First-principles data

DFT-r2SCAN predicts that the defect pair of interstitial nitrogen and off-center fluorine substituting for ruthenium in Ru [P63/mmc, no. 194] (96-site supercell) (remark: not checked against measurements; may include binding to the vacancy beside F; the interaction reaches far, so further shells and periodic images may matter) has an E_bind for the most energetically favourable geometry found (positive if bound) of 1.313 eV.

DFT-r2SCAN predicts that the substitutional Cu-Cl pair (both on Mo sites) in Mo [Im-3m, no. 229] (108-site supercell, 2.60 Å apart, on lattice sites 2.73 Å apart, sharing 1 host neighbour) (remark: this method missed its lab check on indium's pairs in Cu and Ag) has a binding energy Eb (positive values indicate an attractive interaction) of 0.264 eV.